DFT results

When a slab model of the (100) surface of Pb2 Pd1 (about 14 Å thick) is calculated with HSE (remark: doubtful), the near-Fermi-level density of states (DOS, window half-width ≈ 0.2 eV) is 0.430 states/eV per atom. We ran r²SCAN on Al1 As3 Ga1 In2 P1 (Fmm2, No. 42) and found that its computed VBM–CBM gap is 0.94 eV. We ran r²SCAN on a neutral H vacancy in H6Cu3ZnO6Cl2 (P-3m1) (36-atom cell, from the pure elements) and found that its formation energy E_f is 2.27 eV. When neutral interstitial silicon in Pd1 Sb4 Si2 Ti8 (C2, No. 5) (30-atom cell, from the pure elements) is calculated with HSE (remark: doubtful: it includes the strain energy of another functional's geometry), the formation energy E_f is 1.16 eV. We ran rMS-RPBEl on the (001) surface of TiPt (Pnma) (10.9 Å film) and found that its work function Φ is 3.83 eV. When Cu substituting for Ag (6-fold site) in Ag5Se4 (I4/m) (1 in 15) is calculated with optPBE-vdW (remark: doubtful: it includes the strain energy of another functional's geometry), the energy of substitution is -0.19 eV. When neutral interstitial copper in F6 Hg1 Na3 (R3, No. 146) (30-atom cell, from the pure elements) is calculated with r2SCAN+D4, the formation energy E_f is -5.53 eV. We ran GGA-PBEsol on niobium on the vanadium site (site 3 of 4) in Ag1 O3 V1 (P1, No. 1) (1 in 8) (remark: doubtful: it relaxed to a cell whose proportions differ from the given one's by over 8%) and found that its computed largest energy gap near the Fermi level is 1.345 eV and its computed energy gap between occupied and unoccupied states is 1.345 eV.